Calculated properties

Calculations on amorphous ZrSiO4 with one added Mo atom (q = +2, average of the lowest-energy sites of the cells) with r²SCAN (remark: this method missed its lab check; a learned potential made the glass) yield a distance from Mo to its nearest neighbor of 2.16 Å.
Calculations on amorphous ZrO2 with one added Mo atom (q = +5, average of the lowest-energy sites of the cells) with r²SCAN (remark: this method missed its lab check; a learned potential made the glass) yield a distance from Mo to its nearest neighbor of 1.83 Å.